DFT results

According to Stillinger-Weber (force field), Zn6HgS6Se (space group R3m) has a volume per atom of 20.9 Å3/atom.
According to MS0, tetragonal LaMnRuP2 (space group I-4m2) has a volume per atom of 16.5 Å3/atom.
At the PET-OMat-S (machine-learned potential) level, TaNb5 (space group Cmmm) shows a volume per atom of 18.3 Å3/atom.
According to GGA-PBEsol, tetragonal CdPdAu6 (space group I4/mmm) (under 6 GPa) has a volume per atom of 16.3 Å3/atom.